Calculations on a Σ7(123) grain boundary in W with F in hole 1 with r2SCAN yield a segregation energy per point defect of -3.85 eV and an excess volume per unit grain boundary area of 0.788 Å.
With PET-OMATPES (a learned potential), we obtain for a Σ5(310) grain boundary in Co, second form, with H in hole 1 and Si in hole 2 and Si in hole 3 and F for its roomy atom a segregation energy per point defect of -0.894 eV, an EGB of -1.16 J/m2 and an excess volume per unit grain boundary area of 2.40 Å.